Simulation summary

NaCl-type GaTe, +1.5% uniaxial strain along [001]
functional: MACE-MPA-0 (machine-learned potential)
E(ε) − E(0): 1.245 meV atom⁻¹
uniaxial stress (tension positive): 0.991 GPa

triclinic Y3CuSe6 in P-1, +3% uniaxial strain along [001], other dimensions held
functional: PET-MAD-S 1.6 (machine-learned potential)
E(ε) − E(0): 6.183 meV atom⁻¹
uniaxial stress (tension positive): 2.554 GPa

triclinic ordered Hg0.5Zn0.5Se0.125S0.125Te0.75 in P1, +3.6% biaxial strain in the (001) plane, other dimensions held
functional: PET-OMat-S (machine-learned potential)
E(ε) − E(0): 21.24 meV atom⁻¹
average in-plane normal stress (+ tensile, − compressive): 2.816 GPa

paramelaconite (Cu4O3), -1.5% uniaxial strain along [100]
functional: MACE-MPA-0 (machine-learned potential)
E(ε) − E(0): 0.758 meV atom⁻¹
uniaxial stress (tension positive): -1.313 GPa

monoclinic In4NP2As in Pm, -3% biaxial strain in the (100) plane
functional: r²SCAN
E(ε) − E(0): 21.96 meV atom⁻¹
average in-plane normal stress (+ tensile, − compressive): -5.069 GPa

monoclinic GeSb2SeTe3 in Pm, -1% biaxial strain in the (001) plane
functional: rev-vdW-DF2
E(ε) − E(0): 1.387 meV atom⁻¹
average in-plane normal stress (+ tensile, − compressive): -0.744 GPa

orthorhombic Ti2Pt3 in Cmcm, +2.4% uniaxial strain along [001], other dimensions held
functional: MEAM (force field)
E(ε) − E(0): 9.093 meV atom⁻¹
uniaxial stress (tension positive): 7.503 GPa

tetragonal KLaSn2O6 in P4/mmm, -1.2% uniaxial strain along [100]
functional: SCAN
E(ε) − E(0): 1.785 meV atom⁻¹
uniaxial stress (tension positive): -3.378 GPa

tetragonal ordered LaCo2In0.5Ga1.5 in P-4m2, +1% uniaxial strain along [001]
functional: MACE-MPA-0 (machine-learned potential)
E(ε) − E(0): 0.349 meV atom⁻¹
uniaxial stress (tension positive): 0.595 GPa

AuSi2 in Pbca, +1.5% shear strain between [100] and [001]
functional: SG4
E(ε) − E(0): 0.581 meV atom⁻¹
shear stress: 0.751 GPa

trigonal ordered Cd0.125Zn0.875O in P3m1, -1% biaxial strain in the (11-20) plane
functional: MACE-MPA-0 (machine-learned potential)
E(ε) − E(0): 1.332 meV atom⁻¹
average in-plane normal stress (+ tensile, − compressive): -1.637 GPa

orthorhombic ScBiO4 in Cmmm, +1% biaxial strain in the (010) plane, other dimensions held
functional: LDA
E(ε) − E(0): 3.843 meV atom⁻¹
average in-plane normal stress (+ tensile, − compressive): 4.789 GPa

Mg2Ga2S5 in P-3m1, -1% biaxial strain in the (0001) plane
functional: PET-OMat-S+D3(BJ) (machine-learned potential)
E(ε) − E(0): 1.765 meV atom⁻¹
average in-plane normal stress (+ tensile, − compressive): -1.457 GPa

tetragonal LaBi2O4Cl in P4/mmm, +0.5% biaxial strain in the (001) plane
functional: PBEsol+D3(BJ)-ATM
E(ε) − E(0): 0.590 meV atom⁻¹
average in-plane normal stress (+ tensile, − compressive): 1.115 GPa

tetragonal ordered Cd0.25Hg0.75Te in I-42m, +2% biaxial strain in the (100) plane, other dimensions held
functional: HSE
E(ε) − E(0): 7.542 meV atom⁻¹
average in-plane normal stress (+ tensile, − compressive): 1.617 GPa

CdSnSeTe, atomically thin sheet, +2% biaxial strain in its plane
functional: LDA
E(ε) − E(0): 3.647 meV atom⁻¹
average in-plane stress (tensile positive): 0.846 N/m